Simulation summary

| compound | space group | functional | remark | result | experiment |
|---|---|---|---|---|---|
| K2LiAlH6 | No. 164 | r2SCAN meta-GGA | the crystal is unstable | energy required to liberate one H2 molecule 0.97 eV per molecule | - |
| T-YTaO4 | - | r2SCANh | - | theoretical VBM–CBM gap 5.88 eV | YTaO4 (phase not stated): optical gap = 5.1 eV (undoped, absorption and luminescence spectra) |
| RbNaZrF6 | No. 62 | r2SCAN0 | - | theoretical VBM–CBM gap 10.48 eV | - |
| NaCuMnSe2 | No. 11 | r2SCAN meta-GGA | - | largest local moment 4.11 Bohr magnetons; μ_0M 0.00 T; ferromagnetic stabilization energy relative to the lowest competing magnetic order -187 meV per magnetic atom | - |
| RbNaCdSe2 | No. 156 | r2SCAN meta-GGA | - | D_calc 4.19 g/cm³; atomisation energy per atom 2.71 eV per atom | - |
| BaBe4O5 | Cmcm | r2SCAN meta-GGA | - | total magnetic moment per atom 0.00 μB per atom | - |
| Na2FeO4 | Cmcm | r2SCAN+U | - | total magnetic moment per atom 0.00 μB per atom | - |
| Pa2Rh6B | No. 123 | r2SCAN meta-GGA | - | volume per atom 15.4 Å³/atom | - |
| Ni2O3 | Pbcn | DFT (PBE) | - | shear modulus 70 GPa; E-modulus 189 GPa | - |
| BaFe2Cl8 | No. 82 | r2SCAN+rVV10 | - | theoretical VBM–CBM gap 2.13 eV | - |
| ordered Na0.5Li0.5SbO3 | No. 162 | HSE06 hybrid DFT | - | theoretical smallest direct band-gap energy E_g,dir 5.22 eV; D_calc 4.64 g/cm³ | - |
| RhTe6Br3 | No. 167 | DFT (PBE) | - | formation enthalpy -0.33 eV per atom | - |
| Cs2PdTe2 | Immm | r2SCAN meta-GGA | - | volume per atom 39.0 Å³/atom | - |
| AgAl3As2Te2 | No. 115 | r2SCAN meta-GGA | - | D_calc 4.64 g/cm³; energy above the lowest-energy combination of other phases 34 meV atom⁻¹; atomisation energy per atom 3.49 eV per atom | - |
| NaMnCr3S6 | No. 5 | r2SCAN meta-GGA | - | largest local moment 4.38 Bohr magnetons; μ_0M 0.83 T | - |
| RbTa(BO3)2 | No. 167 | r2SCAN meta-GGA | - | formation enthalpy -2.77 eV per atom | - |
| KNaZnPb | Pmmn | r2SCAN+rVV10 | - | D_calc 4.47 g/cm³; energy above the lowest-energy combination of other phases 71 meV atom⁻¹; atomisation energy per atom 1.86 eV per atom; Fermi-level density of states 0.00 per eV per atom | - |
| Ti2SeS5 | Pm | HSE06 hybrid DFT | - | total magnetic moment per atom 0.00 μB per atom | - |
| NaCaMo2O6 | Pmc21 | r2SCAN meta-GGA | - | largest local moment 0.35 Bohr magnetons; μ_0M 0.00 T; magnitude of the spin polarization at the Fermi level 0.0 %; ferromagnetic stabilization energy relative to the lowest competing magnetic order -13 meV per magnetic atom | - |
| BaCuScS3 | No. 63 | r2SCAN meta-GGA | - | D_calc 4.43 g/cm³; energy above the lowest-energy combination of other phases -75 meV atom⁻¹; atomisation energy per atom 5.03 eV per atom | - |
| FeCr2Se4 | No. 227 | r2SCAN meta-GGA | - | total magnetic moment per atom 0.29 μB per atom | - |
| Na3LaBr6 | No. 146 | r2SCAN meta-GGA | - | ε_∞ 2.94 | - |
| Ni2CoF6 | No. 136 | r2SCAN meta-GGA | - | total magnetic moment per atom 0.00 μB per atom | - |
| Mn2MoF7 | C2/m | the learned potential PET-OMATPES, at its own relaxed structure and not DFT's | - | volume after relaxation with a machine-learning potential only 15.19 Å³/atom; formation energy from geometry optimization with a machine learning interatomic potential alone -2.741 eV per atom; distance to the convex hull for the structure optimised solely with a machine-learnt potential 51 meV atom⁻¹ | - |
| AgO2 | No. 205 | DFT (PBE) | - | volume per atom 13.0 Å³/atom | - |
| BaCu4CdO4 | No. 20 | r2SCAN meta-GGA | - | volume per atom 15.6 Å³/atom | - |
| SbSeI | Pnma | HSE06 hybrid DFT | - | theoretical smallest direct band-gap energy E_g,dir 2.07 eV | - |
| Ti2CdB2 | No. 194 | r2SCAN meta-GGA | - | total magnetic moment per atom 0.00 μB per atom | - |
| ZnGeN2 | No. 26 | r2SCAN meta-GGA | - | high-frequency dielectric constant ε_∞ (r2SCAN) 5.55 | - |
| CoCrO3 | No. 161 | r2SCAN meta-GGA | - | volume per atom 9.1 Å³/atom | - |
| Cu2MgS2 | No. 137 | HSEsol | - | volume per atom 17.3 Å³/atom | - |
| NaBO2 | No. 36 | r2SCAN+rVV10 | - | D_calc 2.19 g/cm³; energy above the lowest-energy combination of other phases 57 meV atom⁻¹; atomisation energy per atom 5.69 eV per atom | NaBO2 (phase not stated): density = 2.46 g/cm³ (298 K, hexagonal crystals) |